Computed values

PET-OMAD-S (machine-learned potential) run on Na₂InAlSeS₃ (P1, triclinic) finished: atomic volume = 25.0 Å³ per atom
PBEsol run on Hf₂Nb₂CN₃ (Pmmm, orthorhombic) finished: electrical resistivity at 300 K = 22.4 μΩ-cm